Simulation summary

Ag at the W Σ3 (111) symmetric tilt GB with [1-10] tilt axis (bcc), 0.70 nm² per solute atom / r²SCAN (remark: not checked against measurements) / free-surface segregation energy from a substitutional site in bulk W (negative if bound) (solute at its most stable site on either fracture surface) -3.00 eV
GaAs (110) surface, otherwise clean, reaction CH3* + H* → CH4(g) (recombinative desorption) at two bonded surface atoms (Al-CH3 and As-H), periodic surface cell, 1.35 nm² / transition-state theory on HSE06-D3(BJ)//r2SCAN+rVV10 (remark: r2SCAN+rVV10 missed its lab check on barriers; a higher saddle may lie on the way) / log10 of the rate constant of crossing the barrier in s⁻¹ (400 °C) 2.0 / log10 of the rate constant of crossing the barrier in s⁻¹ (550 °C) 4.0 / log10 of the rate constant of crossing the barrier in s⁻¹ (700 °C) 5.4
acid dissociation [GeF(H2O)2]⁺ ⇌ [GeF(OH)(H2O)] + H⁺ in water / r2SCAN-D4/SMD//B3LYP-D4 with 12 explicit outer waters (remark: the same calculation in ωB97M-V/SMD missed its lab check; the method's mean absolute error on like measurements is 2.6 log units) / pKa at 25 °C -1.1
amorphous In-Ga-Zn-O (In:Ga:Zn = 10:1:1), O atom (bonded to 4 In; 2.50 Å from the defect) at an O vacancy (charge +2; the missing O was bonded to 4 In; nearest metals In at 2.1 Å, In at 2.2 Å, In at 2.5 Å, In at 2.7 Å and In at 3.0 Å) / r²SCAN (remark: not checked against measurements; a learned potential made the glass; includes a lasting rearrangement of the glass; without the cell's charged background, about 0.2 eV higher per unit of positive charge; with the core hole its sign may differ) / initial-state O 1s binding-energy shift (relative to its element's mean in the defect-free film) 0.55 eV / initial-state O 1s binding-energy shift (relative to the same atom without the defect) 0.31 eV